DFT results

Crystal & Space group & Theory & Calculated density [g cm⁻³] & Cohesive energy E$_c$ [eV/atom] \\
\hline
BrClCr & No. 8 & r²SCAN+rVV10 & 3.79 & 3.39 \\